DFT results

Cd2Tb (space group P6/mmm, No. 191), one cadmium and one terbium atom with their lattice sites swapped, charge: 0 by DFT (r2SCAN) → energy cost of swapping two nearby atoms 1.62 eV
AlZnAgF6 (space group P-31c, No. 163), F-site vacancy (VF), in the growth that favours it most by r2SCAN with HSE06 band edges → E_form at the VBM (q = +1) 0.09 eV, E_form at the VBM (q = 0) 3.25 eV, E_form at the VBM (q = -1) 6.20 eV
AgCd2InS4 (space group I-42m), (001) surface, ending in half a plane of Cd over 2 S, from the bulk band edges by r2SCAN+rVV10 → ionization energy 5.6 eV
InSm3S6(110) slab (space group Pnnm, No. 58), S termination above In (out of In2S2) and S, from the bulk band edges by hybrid DFT (HSE06) (remark: 4f levels left out) → ionization energy 6.3 eV